Calculated properties

RbCoCrF6 (C2/m, no. 12) was studied in the RPA on the spins' coupling (on r2SCAN+U's orbitals), where its RPA energy difference ΔE = E(AFM) − E(FM) equals -6 meV per magnetic atom and its exchange coupling J through a single anion (RPA) equals -1.5 meV.
Within the RPA on formation and cohesion (on r2SCAN's orbitals), rock-salt MgO is found to have a formation energy from exact exchange plus RPA correlation (EXX+RPA) of -3.07 eV per atom and a cohesive energy E_coh from ACFDT-RPA of 4.98 eV per atom. In the lab, it shows a formation enthalpy of -601.5 kJ/mol (periclase, 298 K, assessed for consistency with phase equilibria) and a cohesive energy of 242 kcal/mol (heat of vaporization).
Ti3IrO (Cmcm, no. 63) was studied in r2SCAN meta-GGA, where its volumetric mass density equals 8.71 g/cm³, its energy relative to competing phases equals 0 meV/atom, its E_coh equals 6.39 eV per atom and its DOS at EF equals 0.66 per eV per atom.
Within HSE06 hybrid DFT, ordered Mg0.5Hg0.5S (Pmn2_1, no. 31) is found to have a theoretical band gap of 1.88 eV.
The (20-1) surface of Mn6Fe7 (C2/m) was studied in r2SCAN meta-GGA, where its surface energy equals 2.22 J/m².
Hf3Te4 (P6_3/m, no. 176) was studied in r2SCAN meta-GGA, where its formation enthalpy equals -0.88 eV per atom.
Within r2SCAN+DMFT at 600 K with a fixed double counting, paramagnetic, Ti4AlN2 (Cmcm, no. 63) is found to have a band gap of the paramagnetic state from DMFT of 0.0 eV, a mass enhancement m*/m from DFT+DMFT of 1.17, an instantaneous local moment from dynamical mean-field theory of 1.555 μ_B and a long-lived local magnetic moment (DMFT) of 0.10 μ_B.
NaSrAs (P-62m, no. 189) was studied in diffusion Monte Carlo on cohesion (with LDA's fixed nodes), where its DMC cohesive energy equals 2.94 eV per atom.
KZnAs (P6_3/mmc, no. 194) was studied in HSE06 hybrid DFT, where its theoretical smallest direct gap equals 1.24 eV.
Within HSE06 hybrid DFT, ZrPtGe (F-43m) is found to have a net magnetization of 0.00 Bohr magnetons per atom.
MgCdZn2Se4 (I-4) was studied in r2SCAN meta-GGA, where its incompressibility equals 57 GPa.
CuGa2AsTe2 (I-4m2) was studied in derived from the RPA on the volume (on r2SCAN's orbitals), where its mass density ρ within the random phase approximation (RPA) equals 5.76 g/cm³.